DFT results

Q: What does r²SCAN give for rhombohedral Sb (space group R-3m) (-1.5% uniaxial strain along [1-100]) (remark: doubtful)?
A: The density of states within about 0.2 eV of the Fermi level is 0.067 states/eV per atom.